Computed values

Ru4Pt3 (I4/mmm) / PET-MAD-S 1.6 (machine-learned potential) / elastic constant C44 116.2 GPa / isotropic Poisson ratio (VRH) 0.297 / vL (polycrystal) 5.114 km s⁻¹ / aggregate shear-wave velocity VS 2.749 km s⁻¹ / elastic-constant Debye temperature TD 376.9 K
(101)-oriented CaCl2 surface (P42/mnm), 10.4 Å thick film / vdW-DF (remark: doubtful: the cells may differ in a second way, such as a distortion that only some of them made, so their differences needn't come from the stated change) / surface energy γ 0.41 J m-2